Computed values

With r²SCAN+rVV10, we obtain for tetragonal Si₃Sn (#139) an average volume per atom of 17.8 Å^3/atom.
With PBEsol, we obtain for monoclinic S₅Sb₄Te (#12) an average volume per atom of 33.0 Å^3/atom.